Calculated properties

1. clean MgO(100) surface, surface Mg atom (bonded to 5 O, and to F of the adsorbate; level with the adsorbate-free surface's top heavy atom) beside intact adsorbed XeF2, surface coverage 0.71 nm⁻²: r2SCAN on r2SCAN+rVV10 geometries (remark: at best metastable, as a reacted form is lower) net Bader charge of the magnesium atom in the ground state 1.69 e, final-state Bader charge of Mg, including the core-hole charge 2.30 e